Computed values

formula & symmetry & case & theory & vacuum work function [eV] \\
\hline
Ti$_2$TlC MAX phase(10$\bar{1}$0) surface & - & - & r2SCAN meta-GGA & 3.99 \\
tetragonal Hf$_2$NbAl(103) surface & P4/mmm & - & r2SCAN meta-GGA & 4.17 \\
orthorhombic ZrNb$_2$C$_2$(011) surface & Immm & - & r2SCAN meta-GGA & 3.51 \\
tetragonal Zr$_2$Zn(211) surface & I4/mmm & - & r2SCAN meta-GGA & 3.72 \\
tetragonal NaPb$_4$S$_5$(100) surface & I4/m & - & r2SCAN+rVV10 & 4.79 \\
monoclinic Y$_5$HfN$_5$(101) surface & C2/m & - & r2SCAN meta-GGA & 2.08 \\
tetragonal Ga$_4$Te(101) surface & I4/m & - & DFT (PBEsol) & 4.33 \\
orthorhombic Sc$_2$ZrN$_2$(010) surface & Immm & - & r2SCAN meta-GGA & 2.50 \\
Th2Au3Al4Si2 & Cmmm & (150) surface & r2SCAN meta-GGA & 4.14 \\
orthorhombic LaRhGa$_4$(100) surface & Cmcm & - & r2SCAN meta-GGA & 4.01 \\
rhombohedral Mg$_3$OsO$_6$(21$\bar{3}$4) surface & R$\bar{3}$ & - & r2SCAN meta-GGA & 5.11 \\
tetragonal Sc$_4$IrIn$_3$(110) surface & P4/mmm & - & r2SCAN+rVV10 & 3.93 \\